compound, case, functional, remark, passivation reaction energy (negative if exothermic) exchanging atoms with hcp Mg and α-Ga (Fermi level at mid-gap of In0.5Ga0.5As) [eV]
a Ga dangling bond (backed by three As) with Mg in place of the Ga near the interface of Al2O3 on In0.5Ga0.5As(110), "0.8 Å into the In0.5Ga0.5As from interface 2, the lower (110) face of In0.5Ga0.5As against Al2O3", HISS, one site in one model; a hybrid's energy for a metal is a doubtful reference; not checked against measurements, -0.38